First-principles data

scheelite-type BaMoO$_4$ / AFQMC on cohesion (against r²SCAN) / AFQMC correction to the cohesive energy -0.02 eV/atom